Calculated properties

Mn6FeCu (Pm-3) by DFT-PBE (remark: doubtful) => formation energy 0.12 eV/atom
TaWRh3Cu (R3m) by DFT-PBEsol (remark: doubtful: it includes the strain energy of another functional's geometry) => formation energy 0.01 eV/atom